Formula, Space group, Theory, Result, measured
tetragonal K2TiOF4, P4mm, HSE06 hybrid DFT, theoretical VBM–CBM gap 5.91 eV, -
monoclinic RbAgAu2Te2, C2/m, r²SCAN+rVV10, enthalpy of formation -0.36 eV atom⁻¹, -
KICl2, P63/mmc, r2SCAN meta-GGA, magnetization M 0.00 μB/atom, -
rhombohedral Th6Si5Te3, R-3m, r2SCAN meta-GGA, compression modulus 83 GPa, -
monoclinic HgWO4, C2/c, r²SCAN with independent particles and HSE06's gap, IPA optical dielectric constant 4.72; Abbe's number 25.2; polarization anisotropy of the absorption onset 0.16 eV; linear absorption coefficient at a wavelength of 589 nm 0.00 per μm, -
tetragonal KNaAl2Te4, I-4, r²SCAN+rVV10, static εr 9.4, -
tetragonal NbTe4, P4/mcc, optB86b-vdW, enthalpy of formation -0.32 eV atom⁻¹, -
Mg2Si, Fm-3m, r²SCAN+rVV10, magnetization M 0.00 μB/atom, -
Mo3P, I-42m, r2SCAN meta-GGA, calculated density 9.16 g/cc; E_hull (compound itself excluded from the hull) -2 meV atom⁻¹; atomization energy per atom 5.43 eV atom⁻¹; total density of states (TDOS) at EF 0.70 per eV per atom, "density 9.07 g/cm³ (α-V3S type, 298 K)"
tetragonal AgTcO2F4, P-42_1m, r2SCAN meta-GGA, magnetization M 0.00 μB/atom, -
orthorhombic Li2GeTe3, Cmc2_1, HSE06 with spin-orbit coupling, valence-band-edge valley splitting calculated with HSE06 0.000 meV; offset of the smallest direct gap above the band gap from the HSE06 hybrid functional with spin-orbit interaction 0.41 eV, -
rhombohedral BaZn(CO3)2, R-3c, r2SCAN meta-GGA, E_hull (compound itself excluded from the hull) 23 meV atom⁻¹, -